Computed values

We ran r²SCAN+rVV10 on an M-phase (P21/c) HfO₂ (-111) film with 6 layers of metal ions and vacuum on both sides (magnesium doping in the second cation plane, 1 Mg in place of Hf plus 1 O vacancy per 44 Å², bare surfaces) (remark: this method missed its lab check) and found that its segregation energy from the film's middle (negative if favorable) is -0.312 eV per Mg.

When a free-standing (10-10) film of 8 cation layers cut from α (corundum, R-3c) Al2O3 (indexed on a 4.8 × 4.8 × 13.0 Å cell, 2×1 cell, bare, doped with 2 Mg for Al and 1 O vacancy per 123 Å² cell, dopants in the second cation layer) is calculated with LDA on r²SCAN+rVV10 geometries (remark: the same calculation in r2SCAN+rVV10 missed its lab check; includes a move of the O vacancy to the surface), the segregation energy from the film's middle (negative if favorable) is -0.498 eV per Mg.